DFT results

Crystal  Space group  Functional  Result
K2ZnI4  No. 4  r2SCAN+rVV10  3p orbital population per K atom (occupied states) 6.0; barycentre of the filled part of the K 3p band referenced to the valence band edge E_v -12.78 eV; 3d orbital population per Zn atom (occupied states) 10; barycentre of the filled part of the Zn 3d band referenced to the valence band edge E_v -5.94 eV; 5p orbital population per I atom (occupied states) 5.6; barycentre of the filled part of the I 5p band referenced to the valence band edge E_v -1.13 eV
Sc20O19  No. 87  r2SCAN  3d orbital population per Sc atom (occupied states) 1.7; occupied Sc 3d band centre relative to E_F -3.71 eV; 2p orbital population per O atom (occupied states) 5.0; occupied O 2p band centre relative to E_F -7.35 eV
Hf5Si4  P41212  r2SCAN  5d orbital population per Hf atom (occupied states) 3.2; occupied Hf 5d band centre relative to E_F -2.27 eV; 3p orbital population per Si atom (occupied states) 2.9; occupied Si 3p band centre relative to E_F -3.28 eV
C2H3N3O5SZn2  Pnma  r2SCAN+rVV10  3d orbital population per Zn atom (occupied states) 9.9; barycentre of the filled part of the Zn 3d band referenced to the valence band edge E_v -4.40 eV; 2p orbital population per C atom (occupied states) 2.5; barycentre of the filled part of the C 2p band referenced to the valence band edge E_v -5.29 eV; 2p orbital population per O atom (occupied states) 5.0; barycentre of the filled part of the O 2p band referenced to the valence band edge E_v -3.42 eV
K2MgWO2(PO4)2  No. 1  r2SCAN  3p orbital population per K atom (occupied states) 6.0; barycentre of the filled part of the K 3p band referenced to the valence band edge E_v -11.20 eV; 5d orbital population per W atom (occupied states) 3.1; barycentre of the filled part of the W 5d band referenced to the valence band edge E_v -4.44 eV; 3p orbital population per P atom (occupied states) 1.1; barycentre of the filled part of the P 3p band referenced to the valence band edge E_v -4.77 eV
BaRhAs  No. 198  r2SCAN+rVV10  5p orbital population per Ba atom (occupied states) 6.0; occupied Ba 5p band centre relative to E_F -13.54 eV; 4d orbital population per Rh atom (occupied states) 8.6; occupied Rh 4d band centre relative to E_F -2.25 eV; 4s orbital population per As atom (occupied states) 1.7; occupied As 4s band centre relative to E_F -11.09 eV
Sr2MgBiSb  No. 36  r2SCAN+rVV10  5p orbital population per Sb atom (occupied states) 4.9; barycentre of the filled part of the Sb 5p band referenced to the valence band edge E_v -1.55 eV
RbLiMnBr4  No. 11  r2SCAN+U+rVV10  4p orbital population per Rb atom (occupied states) 6.0; barycentre of the filled part of the Rb 4p band referenced to the valence band edge E_v -9.73 eV; 3d orbital population per Mn atom (occupied states) 5.2; barycentre of the filled part of the Mn 3d band referenced to the valence band edge E_v -3.10 eV; 4p orbital population per Br atom (occupied states) 5.7; barycentre of the filled part of the Br 4p band referenced to the valence band edge E_v -1.69 eV
La2Cu4AuGa3  No. 115  r2SCAN  5d orbital population per La atom (occupied states) 2.2; occupied La 5d band centre relative to E_F -2.46 eV; 4f orbital population per La atom (occupied states) 0.2; occupied La 4f band centre relative to E_F -1.80 eV; 3d orbital population per Cu atom (occupied states) 9.7; occupied Cu 3d band centre relative to E_F -3.12 eV
D023-VAl3  -  r2SCAN  3d orbital population per V atom (occupied states) 4.2; occupied V 3d band centre relative to E_F -1.83 eV; 3p orbital population per Al atom (occupied states) 2.2; occupied Al 3p band centre relative to E_F -4.40 eV
NaBiZnCl6  No. 163  r2SCAN+rVV10  6s orbital population per Bi atom (occupied states) 2.0; barycentre of the filled part of the Bi 6s band referenced to the valence band edge E_v -8.66 eV; 6p orbital population per Bi atom (occupied states) 1.8; 3d orbital population per Zn atom (occupied states) 10; barycentre of the filled part of the Zn 3d band referenced to the valence band edge E_v -5.12 eV; 3p orbital population per Cl atom (occupied states) 5.6
ZrMnGe  No. 62  r2SCAN  4p orbital population per Ge atom (occupied states) 3.3; occupied Ge 4p band centre relative to E_F -3.29 eV
CuTaO3  No. 148  r2SCAN  3d orbital population per Cu atom (occupied states) 9.8; barycentre of the filled part of the Cu 3d band referenced to the valence band edge E_v -0.56 eV; 5d orbital population per Ta atom (occupied states) 2.4; barycentre of the filled part of the Ta 5d band referenced to the valence band edge E_v -6.28 eV; 2p orbital population per O atom (occupied states) 4.9; barycentre of the filled part of the O 2p band referenced to the valence band edge E_v -5.34 eV
Yb2AlSi2  No. 127  r2SCAN  5d orbital population per Yb atom (occupied states) 2.0; occupied Yb 5d band centre relative to E_F -3.14 eV; 4f orbital population per Yb atom (occupied states) 13.7; occupied Yb 4f band centre relative to E_F -0.32 eV; 3p orbital population per Al atom (occupied states) 2.0; occupied Al 3p band centre relative to E_F -3.05 eV
ordered V3W0.75Mo0.25  No. 123  r2SCAN  3d orbital population per V atom (occupied states) 3.9; occupied V 3d band centre relative to E_F -1.45 eV; 5d orbital population per W atom (occupied states) 5.1; occupied W 5d band centre relative to E_F -2.22 eV; 4d orbital population per Mo atom (occupied states) 5.5; occupied Mo 4d band centre relative to E_F -2.17 eV
Y2Sc4Al3N3  C2/c  r2SCAN  2p orbital population per N atom (occupied states) 4.2; occupied N 2p band centre relative to E_F -3.89 eV
Ag3In2GaSe6  No. 5  r2SCAN+rVV10  4d orbital population per Ag atom (occupied states) 9.8; barycentre of the filled part of the Ag 4d band referenced to the valence band edge E_v -3.26 eV; 5s orbital population per In atom (occupied states) 1.0; barycentre of the filled part of the In 5s band referenced to the valence band edge E_v -6.36 eV; 5p orbital population per In atom (occupied states) 1.6; 4s orbital population per Ga atom (occupied states) 1.0
CsKSn2O3  No. 166  r2SCAN+rVV10  5p orbital population per Cs atom (occupied states) 5.9; barycentre of the filled part of the Cs 5p band referenced to the valence band edge E_v -8.74 eV; 3p orbital population per K atom (occupied states) 6.0; barycentre of the filled part of the K 3p band referenced to the valence band edge E_v -14.42 eV; 5s orbital population per Sn atom (occupied states) 1.3; barycentre of the filled part of the Sn 5s band referenced to the valence band edge E_v -5.30 eV
LiBaPt2Sn2  P-3m1  r2SCAN  5p orbital population per Ba atom (occupied states) 6.0; occupied Ba 5p band centre relative to E_F -13.70 eV; 5d orbital population per Pt atom (occupied states) 9.2; occupied Pt 5d band centre relative to E_F -3.20 eV; 5s orbital population per Sn atom (occupied states) 1.5; occupied Sn 5s band centre relative to E_F -7.59 eV
CdFe2PaO6  No. 1  r2SCAN+U  4d orbital population per Cd atom (occupied states) 9.9; barycentre of the filled part of the Cd 4d band referenced to the valence band edge E_v -7.90 eV; 3d orbital population per Fe atom (occupied states) 5.9; barycentre of the filled part of the Fe 3d band referenced to the valence band edge E_v -5.00 eV; 6d orbital population per Pa atom (occupied states) 1.6; barycentre of the filled part of the Pa 6d band referenced to the valence band edge E_v -4.94 eV
RbCdAsCl6  P312  r2SCAN+rVV10  4p orbital population per As atom (occupied states) 2.2; 3p orbital population per Cl atom (occupied states) 5.5; barycentre of the filled part of the Cl 3p band referenced to the valence band edge E_v -1.88 eV
Ba2Sr3CaMg2Si4O16  No. 6  r2SCAN  5p orbital population per Ba atom (occupied states) 5.9; barycentre of the filled part of the Ba 5p band referenced to the valence band edge E_v -10.14 eV; 3p orbital population per Si atom (occupied states) 0.9; barycentre of the filled part of the Si 3p band referenced to the valence band edge E_v -3.55 eV; 2p orbital population per O atom (occupied states) 5.3; barycentre of the filled part of the O 2p band referenced to the valence band edge E_v -2.06 eV
Sc6PdSi2  No. 189  r2SCAN  3d orbital population per Sc atom (occupied states) 1.8; occupied Sc 3d band centre relative to E_F -1.46 eV; 4d orbital population per Pd atom (occupied states) 9.2; occupied Pd 4d band centre relative to E_F -3.83 eV; 3p orbital population per Si atom (occupied states) 3.5; occupied Si 3p band centre relative to E_F -2.22 eV
WMnAl  No. 107  r2SCAN  5d orbital population per W atom (occupied states) 5.1; occupied W 5d band centre relative to E_F -2.88 eV; 3d orbital population per Mn atom (occupied states) 6.0; occupied Mn 3d band centre relative to E_F -2.01 eV; 3p orbital population per Al atom (occupied states) 2.3; occupied Al 3p band centre relative to E_F -3.95 eV